First-principles data

Y2Rh2In (space group Immm), (112) surface, ending in Rh over Y | r²SCAN | work function 3.56 eV
(10-10) Zr2Co12P7 surface (space group P-6, hexagonal), terminated by Co over P and Zr | r²SCAN | work function 4.19 eV
(100) CaYCu4Si4 surface (space group P4/mmm, tetragonal), terminated by YCu2Si2 over CaCu2Si2 | r²SCAN | work function 4.30 eV
(001) Co2IrO6 surface (space group P42/mnm, tetragonal), terminated by CoO2 over IrO2 | r²SCAN+U | work function 5.63 eV
CeYb3S6 (space group P21/m), (100) surface, ending in S over Yb | r²SCAN+rVV10 | work function 5.01 eV
(001) LaIr2SnP surface (space group P4/nmm, tetragonal), terminated by Sn over 2 Ir | r²SCAN | work function 4.62 eV
(001) LaMgGe surface (space group P4/nmm, tetragonal), terminated by La over Ge | r²SCAN | work function 2.68 eV
monoclinic As2Se3 (space group P21/c), (021) surface, ending in half a plane of Se over 2 As (out of As3Se2), Se (out of AsSe), AsSe (out of As2Se), Se, Se, As, half a plane of Se and 2 Se | r²SCAN+rVV10 | work function 4.98 eV